Simulation summary

compound & space group & system & functional & result \\
\hline
Zr₆Si₂O₁₅F & P1 & near configuration & r2SCAN+D3(BJ)-ATM & largest local magnetic moment (spin contribution) 0.420 μ_B \\
Tl2VCl3F3 & Fmm2 & - & DFT (r2SCAN) & hole effective mass (harmonic mean over directions) 1.055 m_0; largest local magnetic moment (spin contribution) 0.966 μ_B \\